DFT results

At the rev-vdW-DF2 level, Mo((CH3)3CN)2Cl2 adsorbed on Mo(110) precovered with 2.3 (CH3)3CN per nm² (1.75 nm² cell) (remark: it may split as it lands) shows a longest Mo-Cl bond length within the adsorbate of 2.73 Å.